Computed values

PdGeS in Pca2₁, +0.75% biaxial strain in the (010) plane | optPBE-vdW | reflectance (589 nm): 56.54 % | refractive index at a wavelength of 589 nm: 4.276 | optical constant k at λ = 589 nm: 3.394 | refractive index at a wavelength of 193 nm: 1.401 | optical constant k at λ = 193 nm: 1.518
Y4SnGeSe2 in P2/m | WC | reflectance (589 nm): 41.07 % | refractive index at a wavelength of 589 nm: 3.000 | optical constant k at λ = 589 nm: 2.088 | refractive index at a wavelength of 193 nm: 1.555 | optical constant k at λ = 193 nm: 2.061
L12 Pt₃Ti, -3% uniaxial strain along [110] | LAK | reflectance (589 nm): 61.93 % | refractive index at a wavelength of 589 nm: 5.393 | optical constant k at λ = 589 nm: 3.974 | refractive index at a wavelength of 193 nm: 1.284 | optical constant k at λ = 193 nm: 1.878
Ga₂B₂N₃As in P3m1 | rev-vdW-DF2 | reflectance (589 nm): 64.17 % | refractive index at a wavelength of 589 nm: 0.890 | optical constant k at λ = 589 nm: 2.524 | refractive index at a wavelength of 193 nm: 1.233 | optical constant k at λ = 193 nm: 1.746